PBE predicts that Co2Fe4NiPt in C2/m, No. 12 (+1% biaxial strain in the (001) plane) has a longest distance from Co to its first shell of neighbours of 2.638 Å and a strain normal to the (001) plane of -0.687 %.